DFT results

CuSeO4 in P-1, No. 2 by r2SCAN+U+rVV10 => atomic volume 13 A^3/atom
La2NaNS2 in P-3m1, No. 164 by r2SCAN meta-GGA => shear modulus G 28 GPa, modulus of elasticity 73 GPa